TASK predicts that MgCaSrP2 (space group Cmc21, orthorhombic) has a computed E_gap of 2.2 eV. HISS gives SnCdPb3Te5 (space group Cm, monoclinic) a computed E_gap of 0.8 eV. HSE06 gives PtPd2CoSe6 (space group R-3, rhombohedral) a computed E_gap of 0.0 eV. WC gives an AuPd5(100) slab (space group Cmmm, orthorhombic) (7.8 Å film) a computed E_gap of 0.0 eV. HSE06 predicts that a (001) film of Cu3Sn (about 10 Å thick, with In for the outermost Sn) has a computed E_gap of 0.0 eV. HLE17 predicts that HgCd3S4 (space group Pmn21, orthorhombic) has a computed E_gap of 1.7 eV. HSE06 gives a SnAgSc(10-10) slab (space group P63mc, hexagonal) (15.8 Å film) a computed E_gap of 0.0 eV. vdW-DF-cx predicts that BiIrO4 (space group P21/c, monoclinic) has a computed E_gap of 0.0 eV. HSE06 gives an Au7Pd2Ca3(100) slab (space group C2/m, monoclinic) (4.5 Å film) a computed E_gap of 0.0 eV. HSE06 gives a NbTi4N4(100) slab (space group I4/m, tetragonal) (10.0 Å film) a computed E_gap of 0.0 eV. r2SCAN gives a (100) thin film of Cu2CeSi2 (about 8 Å thick, with Y for the outermost Ce) a computed E_gap of 0.0 eV. HSE06 predicts that a WRuO5(110) slab (space group Amm2, orthorhombic) (5.4 Å film) has a computed E_gap of 1.3 eV. r2SCAN predicts that an Y2CN2O2(11-20) slab (space group P-3m1, trigonal) (7.4 Å film) has a computed E_gap of 3.6 eV. PBEsol gives GaAlTi10 (space group C2/m, monoclinic) (remark: doubtful: it relaxed to a cell whose proportions differ from the given one's by over 8%) a computed E_gap of 0.0 eV. HSEsol gives Co8P8Te5Se3 (space group P1, triclinic) a computed E_gap of 1.0 eV. r2SCAN gives a Ni7Ti6(10-11) slab (space group R-3m, rhombohedral) (12.1 Å film) a computed E_gap of 0.0 eV.